* amorphous InGaZnO4 (cooled at 3 K/ps), O atom (bonded to 1 In, 1 Ga and 2 Zn at 1.84 to 2.20 Å), defect-free, quenched sample 8: HSE06 on r2SCAN geometries (remark: such values missed their lab check; a learned potential made the glass) C_Q (e²qQ/h) of ¹⁷O 3.90 MHz